Calculated properties

## Sc3Au2Zn (space group P4/mmm)
MACE-MPA-0 (machine-learned potential) results
G_VRH: 40.11 GPa
Hill Young's modulus EH: 102.5 GPa
c11: 113.7 GPa
c12: 60.26 GPa
c13: 57.77 GPa
c33: 113.8 GPa

## Au2InGaO4 (space group Pnnm)
TM results
remark: doubtful: it includes the strain energy of another functional's geometry
ΔHf: -1.11 eV atom⁻¹